| Crystal | Space group | Theory | Mean electron mass [m_e] |
|---|---|---|---|
| BiAs2S4 | P1 | r²SCAN+rVV10 | 0.96 |
| CaMgRuH6 | F-43m | r2SCAN | 0.69 |